Sc3Hf2TiN6 in C2/m, no. 12 | DFT (r2SCAN) (remark: metallic, and in good metals electrons carry most of the heat) | ratio of bulk modulus to shear modulus 1.32 | P-wave velocity V_P 7.95 km s⁻¹ | speed of sound (transverse waves) 4.88 km s⁻¹ | average acoustic velocity 5.39 km s⁻¹ | Debye temperature (Θ_D) 719 K | minimum lattice thermal conductivity κ_min 2.0 W/m·K
paracelsian (BaAl2Si2O8) | DFT (r2SCAN) | ratio of bulk modulus to shear modulus 1.90 | P-wave velocity V_P 6.12 km s⁻¹ | speed of sound (transverse waves) 3.40 km s⁻¹ | average acoustic velocity 3.79 km s⁻¹ | Debye temperature (Θ_D) 464 K | minimum lattice thermal conductivity κ_min 1.2 W/m·K
CaNb2Al4 in I4/mmm, no. 139 | DFT (r2SCAN) (remark: metallic, and in good metals electrons carry most of the heat) | ratio of bulk modulus to shear modulus 1.57 | P-wave velocity V_P 6.67 km s⁻¹ | speed of sound (transverse waves) 3.91 km s⁻¹ | average acoustic velocity 4.34 km s⁻¹ | Debye temperature (Θ_D) 486 K | minimum lattice thermal conductivity κ_min 1.1 W/m·K
CaIn2SnTe4 in P2/m, no. 10 | r2SCAN+rVV10 (remark: metallic, and in good metals electrons carry most of the heat) | ratio of bulk modulus to shear modulus 2.49 | P-wave velocity V_P 3.38 km s⁻¹ | speed of sound (transverse waves) 1.73 km s⁻¹ | average acoustic velocity 1.94 km s⁻¹ | Debye temperature (Θ_D) 184 K | minimum lattice thermal conductivity κ_min 0.39 W/m·K
CuAu6In in P4/mmm | DFT (r2SCAN) (remark: metallic, and in good metals electrons carry most of the heat) | ratio of bulk modulus to shear modulus 9.61 | P-wave velocity V_P 3.12 km s⁻¹ | speed of sound (transverse waves) 0.94 km s⁻¹ | average acoustic velocity 1.07 km s⁻¹ | Debye temperature (Θ_D) 124 K | minimum lattice thermal conductivity κ_min 0.42 W/m·K
CrN in Immm, no. 71 | DFT (r2SCAN) | ratio of bulk modulus to shear modulus 1.38 | P-wave velocity V_P 9.22 km s⁻¹ | speed of sound (transverse waves) 5.59 km s⁻¹ | average acoustic velocity 6.18 km s⁻¹ | Debye temperature (Θ_D) 889 K | minimum lattice thermal conductivity κ_min 2.6 W/m·K
Y2MgAu2 in P4/mbm, no. 127 | DFT (r2SCAN) (remark: metallic, and in good metals electrons carry most of the heat) | ratio of bulk modulus to shear modulus 3.92 | P-wave velocity V_P 3.59 km s⁻¹ | speed of sound (transverse waves) 1.57 km s⁻¹ | average acoustic velocity 1.77 km s⁻¹ | Debye temperature (Θ_D) 184 K | minimum lattice thermal conductivity κ_min 0.45 W/m·K
Sr5Ti4MoO15 in Cmmm, no. 65 | r2SCAN+U (remark: metallic, and in good metals electrons carry most of the heat) | ratio of bulk modulus to shear modulus 1.63 | P-wave velocity V_P 7.97 km s⁻¹ | speed of sound (transverse waves) 4.63 km s⁻¹ | average acoustic velocity 5.13 km s⁻¹ | Debye temperature (Θ_D) 665 K | minimum lattice thermal conductivity κ_min 1.8 W/m·K
Ni2CuZn in P4/mmm | DFT (r2SCAN) (remark: metallic, and in good metals electrons carry most of the heat) | ratio of bulk modulus to shear modulus 2.83 | P-wave velocity V_P 5.42 km s⁻¹ | speed of sound (transverse waves) 2.66 km s⁻¹ | average acoustic velocity 2.98 km s⁻¹ | Debye temperature (Θ_D) 397 K | minimum lattice thermal conductivity κ_min 1.2 W/m·K
SrFeGa3 in Pm-3m | DFT (r2SCAN) (remark: metallic, and in good metals electrons carry most of the heat) | ratio of bulk modulus to shear modulus 1.88 | P-wave velocity V_P 4.42 km s⁻¹ | speed of sound (transverse waves) 2.47 km s⁻¹ | average acoustic velocity 2.75 km s⁻¹ | Debye temperature (Θ_D) 301 K | minimum lattice thermal conductivity κ_min 0.70 W/m·K
Hf4Co4Ge7 in I4/mmm | DFT (r2SCAN) (remark: metallic, and in good metals electrons carry most of the heat) | ratio of bulk modulus to shear modulus 1.67 | P-wave velocity V_P 5.35 km s⁻¹ | speed of sound (transverse waves) 3.09 km s⁻¹ | average acoustic velocity 3.43 km s⁻¹ | Debye temperature (Θ_D) 416 K | minimum lattice thermal conductivity κ_min 1.1 W/m·K
Ba3In3Ga2 in P6_3/mmc, no. 194 | DFT (r2SCAN) (remark: metallic, and in good metals electrons carry most of the heat) | ratio of bulk modulus to shear modulus 1.81 | P-wave velocity V_P 3.22 km s⁻¹ | speed of sound (transverse waves) 1.82 km s⁻¹ | average acoustic velocity 2.02 km s⁻¹ | Debye temperature (Θ_D) 191 K | minimum lattice thermal conductivity κ_min 0.38 W/m·K
Y4Cu2ZnGa in R-3m, no. 166 | DFT (r2SCAN) (remark: metallic, and in good metals electrons carry most of the heat) | ratio of bulk modulus to shear modulus 1.93 | P-wave velocity V_P 4.52 km s⁻¹ | speed of sound (transverse waves) 2.50 km s⁻¹ | average acoustic velocity 2.79 km s⁻¹ | Debye temperature (Θ_D) 297 K | minimum lattice thermal conductivity κ_min 0.68 W/m·K
CaFe2Ni3 in P6/mmm | DFT (r2SCAN) (remark: metallic, and in good metals electrons carry most of the heat) | ratio of bulk modulus to shear modulus 1.76 | P-wave velocity V_P 5.94 km s⁻¹ | speed of sound (transverse waves) 3.38 km s⁻¹ | average acoustic velocity 3.76 km s⁻¹ | Debye temperature (Θ_D) 462 K | minimum lattice thermal conductivity κ_min 1.2 W/m·K
C22H12MnO8 in P-1, no. 2 | r2SCAN+rVV10 | ratio of bulk modulus to shear modulus 2.38 | P-wave velocity V_P 5.62 km s⁻¹ | speed of sound (transverse waves) 2.92 km s⁻¹ | average acoustic velocity 3.27 km s⁻¹ | Debye temperature (Θ_D) 458 K | minimum lattice thermal conductivity κ_min 1.4 W/m·K
La2ScPd4Ga3 in P-4m2, no. 115 | DFT (r2SCAN) (remark: metallic, and in good metals electrons carry most of the heat) | ratio of bulk modulus to shear modulus 4.91 | P-wave velocity V_P 3.99 km s⁻¹ | speed of sound (transverse waves) 1.60 km s⁻¹ | average acoustic velocity 1.81 km s⁻¹ | Debye temperature (Θ_D) 197 K | minimum lattice thermal conductivity κ_min 0.54 W/m·K
La3Co2Ni4 in C2/m, no. 12 | DFT (r2SCAN) (remark: metallic, and in good metals electrons carry most of the heat) | ratio of bulk modulus to shear modulus 2.95 | P-wave velocity V_P 4.15 km s⁻¹ | speed of sound (transverse waves) 2.01 km s⁻¹ | average acoustic velocity 2.25 km s⁻¹ | Debye temperature (Θ_D) 250 K | minimum lattice thermal conductivity κ_min 0.63 W/m·K
Tb2Ti2O5S2 in I4/mmm, no. 139 | DFT (r2SCAN) | ratio of bulk modulus to shear modulus 2.13 | P-wave velocity V_P 6.46 km s⁻¹ | speed of sound (transverse waves) 3.47 km s⁻¹ | average acoustic velocity 3.87 km s⁻¹ | Debye temperature (Θ_D) 469 K | minimum lattice thermal conductivity κ_min 1.2 W/m·K
Ba2Lu2O5 in Ima2 | DFT (r2SCAN) | ratio of bulk modulus to shear modulus 2.07 | P-wave velocity V_P 4.70 km s⁻¹ | speed of sound (transverse waves) 2.55 km s⁻¹ | average acoustic velocity 2.84 km s⁻¹ | Debye temperature (Θ_D) 324 K | minimum lattice thermal conductivity κ_min 0.80 W/m·K
Sr3Pd4Ga4 in I-43m, no. 217 | DFT (r2SCAN) (remark: metallic, and in good metals electrons carry most of the heat) | ratio of bulk modulus to shear modulus 2.48 | P-wave velocity V_P 4.21 km s⁻¹ | speed of sound (transverse waves) 2.16 km s⁻¹ | average acoustic velocity 2.42 km s⁻¹ | Debye temperature (Θ_D) 256 K | minimum lattice thermal conductivity κ_min 0.60 W/m·K
Y5CuIn4 in P4/mmm, no. 123 | DFT (r2SCAN) (remark: metallic, and in good metals electrons carry most of the heat) | ratio of bulk modulus to shear modulus 2.08 | P-wave velocity V_P 4.08 km s⁻¹ | speed of sound (transverse waves) 2.21 km s⁻¹ | average acoustic velocity 2.46 km s⁻¹ | Debye temperature (Θ_D) 250 K | minimum lattice thermal conductivity κ_min 0.55 W/m·K
La2IrGe in P2_1/m, no. 11 | DFT (r2SCAN) (remark: metallic, and in good metals electrons carry most of the heat) | ratio of bulk modulus to shear modulus 4.70 | P-wave velocity V_P 3.24 km s⁻¹ | speed of sound (transverse waves) 1.32 km s⁻¹ | average acoustic velocity 1.49 km s⁻¹ | Debye temperature (Θ_D) 150 K | minimum lattice thermal conductivity κ_min 0.37 W/m·K
La2RhS in Cmcm, no. 63 | r2SCAN+rVV10 (remark: metallic, and in good metals electrons carry most of the heat) | ratio of bulk modulus to shear modulus 2.62 | P-wave velocity V_P 4.24 km s⁻¹ | speed of sound (transverse waves) 2.13 km s⁻¹ | average acoustic velocity 2.39 km s⁻¹ | Debye temperature (Θ_D) 245 K | minimum lattice thermal conductivity κ_min 0.56 W/m·K
Y5PtBi2 in Pnma, no. 62 | r2SCAN+rVV10 (remark: metallic, and in good metals electrons carry most of the heat) | ratio of bulk modulus to shear modulus 1.82 | P-wave velocity V_P 3.78 km s⁻¹ | speed of sound (transverse waves) 2.13 km s⁻¹ | average acoustic velocity 2.37 km s⁻¹ | Debye temperature (Θ_D) 232 K | minimum lattice thermal conductivity κ_min 0.48 W/m·K
V3FeRu4 in R-3m, no. 166 | DFT (r2SCAN) (remark: metallic, and in good metals electrons carry most of the heat) | ratio of bulk modulus to shear modulus 2.53 | P-wave velocity V_P 6.35 km s⁻¹ | speed of sound (transverse waves) 3.23 km s⁻¹ | average acoustic velocity 3.62 km s⁻¹ | Debye temperature (Θ_D) 455 K | minimum lattice thermal conductivity κ_min 1.3 W/m·K
V6CrCo in Pm-3, no. 200 | DFT (r2SCAN) (remark: metallic, and in good metals electrons carry most of the heat) | ratio of bulk modulus to shear modulus 2.22 | P-wave velocity V_P 6.78 km s⁻¹ | speed of sound (transverse waves) 3.60 km s⁻¹ | average acoustic velocity 4.02 km s⁻¹ | Debye temperature (Θ_D) 514 K | minimum lattice thermal conductivity κ_min 1.4 W/m·K
Zr2IrAl8 in P4/mmm | DFT (r2SCAN) (remark: metallic, and in good metals electrons carry most of the heat) | ratio of bulk modulus to shear modulus 1.57 | P-wave velocity V_P 6.50 km s⁻¹ | speed of sound (transverse waves) 3.82 km s⁻¹ | average acoustic velocity 4.23 km s⁻¹ | Debye temperature (Θ_D) 489 K | minimum lattice thermal conductivity κ_min 1.2 W/m·K
VMoRu2 in P4/mmm | DFT (r2SCAN) (remark: metallic, and in good metals electrons carry most of the heat) | ratio of bulk modulus to shear modulus 2.62 | P-wave velocity V_P 6.40 km s⁻¹ | speed of sound (transverse waves) 3.22 km s⁻¹ | average acoustic velocity 3.61 km s⁻¹ | Debye temperature (Θ_D) 446 K | minimum lattice thermal conductivity κ_min 1.2 W/m·K
B6H10 in Cmc2_1, no. 36 | r2SCAN+rVV10 | ratio of bulk modulus to shear modulus 1.99 | P-wave velocity V_P 3.89 km s⁻¹ | speed of sound (transverse waves) 2.14 km s⁻¹ | average acoustic velocity 2.38 km s⁻¹ | Debye temperature (Θ_D) 344 K | minimum lattice thermal conductivity κ_min 1.1 W/m·K
ordered Ba0.5Ca0.5S in P6_3/mmc, no. 194 | r2SCAN+rVV10 | ratio of bulk modulus to shear modulus 1.69 | P-wave velocity V_P 5.05 km s⁻¹ | speed of sound (transverse waves) 2.91 km s⁻¹ | average acoustic velocity 3.23 km s⁻¹ | Debye temperature (Θ_D) 320 K | minimum lattice thermal conductivity κ_min 0.67 W/m·K
Hf2ZrNbN4 in P2/m, no. 10 | DFT (r2SCAN) (remark: metallic, and in good metals electrons carry most of the heat) | ratio of bulk modulus to shear modulus 1.72 | P-wave velocity V_P 6.78 km s⁻¹ | speed of sound (transverse waves) 3.88 km s⁻¹ | average acoustic velocity 4.31 km s⁻¹ | Debye temperature (Θ_D) 569 K | minimum lattice thermal conductivity κ_min 1.6 W/m·K
SrCuRuO6 in C2, no. 5 | DFT (r2SCAN) | ratio of bulk modulus to shear modulus 2.78 | P-wave velocity V_P 5.14 km s⁻¹ | speed of sound (transverse waves) 2.53 km s⁻¹ | average acoustic velocity 2.84 km s⁻¹ | Debye temperature (Θ_D) 357 K | minimum lattice thermal conductivity κ_min 1.0 W/m·K